## Mg2Zn3O5 (space group Imm2)
PBEsol results
remark: doubtful
hole effective mass (harmonic mean over directions): 0.771 m_e

## Cd₂HgZnS₄ (space group No. 8)
GLLB-SC results
hole effective mass (harmonic mean over directions): 0.351 m_e

## TiBi₂FeO₆ (space group No. 148), +1.5% (0001) biaxial strain
r²SCAN results
maximum site-projected spin moment: 3.665 μ_B
strain energy: 4.797 meV/atom
average in-plane stress (tensile positive): 4.380 GPa

## CdRhCo₂C (space group No. 123)
PBEsol results
magnetic moment per atom: 0.21 μB per atom

## Zn₂Cd₂S₃Se (space group No. 25)
PBEsol results
min. optical phonon freq. at Γ (imag. as negative): 48.60 1/cm
strong-absorption onset (α = 10 μm⁻¹): 2.845 eV
reflectivity at 589 nm: 22.68 %
refractive index n (λ = 589 nm): 2.801
imaginary refractive index (589 nm): 0.205
refractive index n (λ = 193 nm): 2.039

## LiCd₂GaS₄ (space group No. 82), (001)-plane biaxial strain: +4.5%, cell clamped out of plane
PBEsol+D3(BJ) results
me*: 0.20 m_e

## LaNiSb (space group No. 194)
WC results
theoretical Eg: 0.00 eV

## Ba2TlPCl2 (space group P-6m2), -1.5% uniaxial strain along [1-100]
r²SCAN results
remark: without LO-TO splitting
highest phonon wavenumber at q = 0 (without LO–TO splitting): 252 1/cm